At the PBEsol level, CuPt-ordered InP0.5As0.5 (+1.5% (10-10) biaxial strain) shows a volume of 27 Å³ per atom.
According to rev-vdW-DF2, Cl4NiPb [C2/m] has a volume of 24 Å³ per atom.